DFT results

compound & case & method & remark & result \\
\hline
amorphous phase of InGaZnO4 (270 K/ps quench) & H atom (neighbours Ga at 1.62 Å (which has 3 O), Zn at 1.84 Å (4 O); nearest O at 2.54 and 2.70 Å) at an O vacancy holding one H (charge +1; as H on metal; the missing O was bonded to 1 In, 1 Ga and 2 Zn; nearest metals Ga at 1.9 Å, Zn at 2.0 Å, In at 2.1 Å, Zn at 2.6 Å and Ga at 3.5 Å) & DFT-r2SCAN & such values missed their lab check, which had only other elements; a learned potential made the glass & ²H QCC (C_Q) 0.074 MHz; EFG asymmetry parameter η 0.14 \\
monoclinic hafnium oxide & complex formed by a substitutional lanthanum impurity at the hafnium site and the hydrogen interstitial, total magnetic moment 1 μB for q = -1 and 0 μB for q = -2, metastable configuration at q = -1 & HISS & one charge is never the lowest (negative U); the host also self-traps holes; such values missed their lab check & free-to-bound emission linewidth at 0 K (hole capture in charge state -2) 0.52 eV \\